| Compound | Space group | Case | Theory | Remark | Electron work function [eV] |
|---|---|---|---|---|---|
| monoclinic Pt3Pd2Ga | #12 | (010) surface plane, 12.5 Å slab | HSE06 hybrid DFT | - | 5.02 |
| cubic Sr2AgBi | #225 | (110) surface plane, 5.6 Å slab | TM | - | 2.96 |
| trigonal InGaTe | #156 | (11-20) surface plane, 8.3 Å slab | TM | - | 3.88 |
| orthorhombic MnPt2Zn8 | #71 | (001) surface plane, 10.5 Å slab | r2SCAN meta-GGA | not the ground state | 4.39 |
| monoclinic BaAs3 | #14 | (110) surface plane, 9.9 Å slab | GGA-PBEsol | - | 3.48 |
| full-Heusler TiFe2Si | - | (110) surface plane, 8.0 Å slab | r2SCAN meta-GGA | - | 4.36 |
| hexagonal VCo3Ni3 | #176 | (10-10) surface plane, 11.4 Å slab | GGA-PBEsol | - | 4.75 |
| monoclinic MgRuO4 | #13 | (001) surface plane, 5.0 Å slab | AM05 | - | 5.41 |
| tetragonal Ti2Nb3N5 | #139 | (110) surface plane, 4.3 Å slab | BEEF-vdW | - | 3.35 |
| CaY4Pt5 | - | (101) thin film, approx. thickness: 10 Å, orientation: {510} (parent cubic basis) | GGA-PBEsol | - | 3.72 |
| monoclinic Sc8PdCu2 | #12 | (110) surface plane, 13.4 Å slab | SG4 | - | 3.03 |
| trigonal Pd7Cu4Ga | #164 | (10-10) surface plane, 7.3 Å slab | HSE06 hybrid DFT | - | 4.89 |
| rhombohedral Ti2RhC | #166 | (11-20) surface plane, 7.4 Å slab | r2SCAN meta-GGA | - | 3.49 |
| rhombohedral BaNiGa2 | #166 | (11-20) surface plane, 4.1 Å slab | r2SCAN meta-GGA | - | 3.05 |
| hexagonal RhCo3 | #194 | (0001) surface plane, 4.1 Å slab | PBEsol+SOC | - | 5.09 |
| Mg3Ga | - | (111) film, about 12 Å thick | HISS | - | 3.80 |
| monoclinic W2Mo2Co | #8 | (010) surface plane, 4.7 Å slab | GGA-PBEsol | - | 4.13 |
| LaAuCuGa2 | P4/nmm | (110) surface, 4.3 Å film | optB88-vdW | - | 3.79 |
| Ni2GaP | - | (010) film, about 8 Å thick (on the ordered crystal's own axes), with As for the outermost P | r2SCAN meta-GGA | - | 4.83 |
| hexagonal ScZrSnC | #187 | (11-20) surface plane, 6.7 Å slab | r2SCAN+D3(BJ)-ATM | - | 3.08 |
| La2Ir2Cu | Immm | (100) surface, 4.3 Å film | r2SCAN meta-GGA | - | 2.57 |
| Ta2WMn | - | (100) thin film, approximately 9 Å thick, {110} in cubic notation, with copper replacing the outermost manganese | HSE06 hybrid DFT | - | 4.66 |
| tetragonal Co5Si | #123 | (101) surface plane, 9.9 Å slab | DFT-LDA | - | 4.57 |
| rhombohedral Rh2ZnSn4 | #166 | (10-11) surface plane, 11.1 Å slab | GGA-PBEsol | - | 4.40 |
| Ta3WRu2 | - | (101) thin film, approximately 9 Å thick, {310} in cubic notation, with cobalt replacing the outermost ruthenium | GGA-PBEsol | - | 4.50 |
| Ag4Al3 | R-3m | (11-20) surface, 4.3 Å film | r2SCAN meta-GGA | - | 4.33 |
| orthorhombic WNiSi | #62 | (001) surface plane, 13.9 Å slab | GGA-PBEsol | - | 4.59 |
| monoclinic SnTiNb2S8 | #5 | two-dimensional structure, layer count 2 | DFT-LDA | - | 5.78 |
| tetragonal Ta5Mn4Rh | #123 | (101) surface plane, 11.8 Å slab | HSE06 hybrid DFT | - | 3.97 |
| cubic MgTi4O8 | #216 | (001) surface plane, 4.2 Å slab | GGA-PBEsol | - | 3.29 |
| tetragonal TiV | #129 | (001) surface plane, 19.3 Å slab | HISS | - | 3.29 |
| rhombohedral CaCu2Si | #166 | (11-20) surface plane, 8.1 Å slab | MS0 | - | 3.81 |